Calculated properties

Task: estimate the r²SCAN result for GaZn2Ti3 (P4/mmm).
Answer: formation energy -0.33 eV per atom

Q: What does rev-vdW-DF2 give for aluminium monotelluride (R-3m)?
A: The formation energy is -0.39 eV per atom.

Q: What does PBEsol give for AlCu2BSe4 (I-4)?
A: The volume is 18.8 Å³ per atom.

Q: What does HSE06 give for Ir2MoMg (P4/mmm) (remark: doubtful: it includes the strain energy of another functional's geometry)?
A: The formation energy is -0.40 eV per atom.